Computed values

DFT (r2SCAN) run on In3GaAsSb3 in R3m, Cd_{In} defect (next to 3 As and 1 Sb), 1/12 substitution finished: substitution energy E_sub = 0.53 eV
hybrid DFT (HSE06) run on beta-GaN, Br_{N} defect, 1/16 substitution (remark: doubtful: the moment doesn't fit the electron count, so bands are partly filled on this k-mesh) finished: theoretical maximum gap around the Fermi energy = 1.326 eV, theoretical HOMO-LUMO gap = 0.000 eV, total spin moment per cell = 1.5 μB, maximum spin magnetic moment on a single atom = 0.071 μB; vs experiment: undoped GaN (β, F-43m): band gap 3.23 eV (300 K, direct)
SG4 run on Mg2Cd3S3Se2 in Imm2, (100) surface, 8.3 Å film finished: ionization potential (IP) = 5.75 eV
TM run on Hf3Mo2Pd in Cmmm, (010) surface, 13.7 Å thick film (remark: doubtful: it includes the strain energy of another functional's geometry) finished: surface energy σ = 2.88 J/m^2